First-principles data

dissociation of adsorbed CH$_{3}$C(CH)N into adsorbed CH$_{3}$CCH and N on the Co/Si-terminated CoSi(100) surface by harmonic transition-state theory on r2SCAN+rVV10//rev-vdW-DF2 (remark: the same calculation in rev-vdW-DF2 missed its lab check on barriers; the energy of spin polarization is rev-vdW-DF2's; the slab's lower magnetic state isn't used) → log10 of the site-normalized backward rate constant in s⁻¹ at unit coverages, 300 °C 5.7
dissociation of adsorbed SiF$_{3}$I into SiF$_{3}$* and I* on Si-terminated t-MoSi$_{2}$(112) (tetragonal) by harmonic transition-state theory on RPBE//rev-vdW-DF2 → log10 of the site-normalized backward rate constant in s⁻¹ at unit coverages, 300 °C -4.0, common logarithm of the reaction probability per molecule striking the surface from the gas at 300 °C -9.6
dissociation of adsorbed CoH(PF$_{3}$) into adsorbed Co(PF$_{3}$) and H on the Al/Co-terminated CoAl(110) surface by harmonic transition-state theory on optB88-vdW//rev-vdW-DF2 (remark: the same calculation in rev-vdW-DF2 missed its lab check on barriers; the program warned about an electronic state) → log10 of the site-normalized backward rate constant in s⁻¹ at unit coverages, 300 °C 11.4
reaction HCl* → Cl* + H* on Al-terminated θ-CuAl2(001) precovered with 5.5 Cl per nm², A = 1.46 nm² by harmonic transition-state theory on optB88-vdW//rev-vdW-DF2 (remark: the same calculation in rev-vdW-DF2 missed its lab check on clean surfaces' barriers) → log10 of the site-normalized backward rate constant in s⁻¹ at unit coverages, 300 °C 2.6